Within PBEsol0, antiperovskite Sr3GeO [#62] (uniaxial strain ∥ [010]: +2.4%) (remark: doubtful: the k-mesh, or the interpolation on it, may be too coarse) is found to have a computed lowest direct band-gap energy E_dir of 1.351 eV.